## wolframite-type MnMoO4 in P2/c, no. 13
r2SCAN meta-GGA results
density: 5.32 g/cm³
energy above competing phases: -58 meV/atom
cohesive energy: 5.53 eV/atom
measured: MnMoO4 (α, C2/m): density 4.178 g/cm³ (from lattice constants)